strontium lanthanum oxide (SrLa2O4) (space group Fd-3m), (100) slab by r2SCAN meta-GGA (remark: may be polar) -> surface energy 1.12 J/m²